Computed values

RbZnP (#187) was studied in r2SCAN+SOC, where its VB spin splitting equals 0.00 meV and its conduction-band spin splitting equals 0.00 meV.
RaBe2Si2O7 (#31) was studied in r2SCAN+SOC, where its VB spin splitting equals 38 meV, its conduction-band spin splitting equals 0.00 meV and its coefficient α of the linear-in-k spin splitting in the conduction band equals 0.08 eV Å.
Within DFT (r2SCAN), Sc3Mg3In2 (Amm2) is found to have a total magnetic moment per atom of 0.00 μB per atom.
Within hybrid DFT (HSE06), Na2ZrMo3O12 (C2/c) is found to have a calculated bandgap of 4.18 eV.
Within DFT (r2SCAN), ordered Y3In0.25Al1.75 (#140) is found to have a nearest-neighbour Al–Al distance of 2.79 Å, a closest Y–Al contact distance of 2.99 Å and a closest Y–In contact distance of 3.31 Å.
Within DFT (r2SCAN), NaAmPO4 (P3m1) is found to have a calculated bandgap of 0.25 eV.
Within DFT (r2SCAN), Sr2N2S (#15) is found to have a formation energy of -1.34 eV per atom.
Li4Co3OF11 (#1) was studied in hybrid DFT (HSE06), where its calculated bandgap equals 3.35 eV.